Calculated properties

r2SCAN+U with independent particles and r2SCAN+U's gap run on NiO4W (P2/c, no. 13) finished: Vd = 12.8, variation of the optical absorption onset with polarisation = 0.06 eV, high-frequency dielectric constant ε∞ in the independent-particle approximation = 5.67, α at λ = 589 nm = 0.00 per μm, maximum theoretical power conversion efficiency (PCE) of a solar absorber layer 50 nm thick = 1.2 %
r2SCAN with independent particles and HSE06's gap run on rhombohedral CaO4U finished: Vd = 17.6, variation of the optical absorption onset with polarisation = 0.07 eV, high-frequency dielectric constant ε∞ in the independent-particle approximation = 5.02
r2SCAN with independent particles and HSE06's gap run on orthorhombic N2SiZn finished: Vd = 42.5, variation of the optical absorption onset with polarisation = 0.10 eV, high-frequency dielectric constant ε∞ in the independent-particle approximation = 4.42, maximum theoretical power conversion efficiency (PCE) of a solar absorber layer 500 nm thick = 0.0 %, α at λ = 589 nm = 0.00 per μm
r2SCAN with independent particles and HSE06's gap run on O9P3Sc (Cc, no. 9) finished: Vd = 70.0, variation of the optical absorption onset with polarisation = 0.04 eV, high-frequency dielectric constant ε∞ in the independent-particle approximation = 2.52, maximum theoretical power conversion efficiency (PCE) of a solar absorber layer 500 nm thick = 0.0 %, α at λ = 589 nm = 0.00 per μm